Compound  Space group  Functional  Electron work function [eV]
Ni9Sn(110) surface  P4/m  r2SCAN  4.50